| formula | system | theory | remark | result |
|---|---|---|---|---|
| gaseous OsO2 | name: osmium dioxide | B2GP-PLYP-D3(BJ)//ωB97X-D3(BJ) | not checked against measurements; not a one-electron transition, so may not be a spectrum's first strong band | anion vertical detachment energy 2.90 eV |
| dissociative electron attachment to gas-phase ReO2Cl3 yielding ReO2Cl2⁻ + Cl | - | r²SCAN-D4//ωB97X-D3(BJ) | not checked against measurements | thermochemical threshold energy at 0 K -0.36 eV |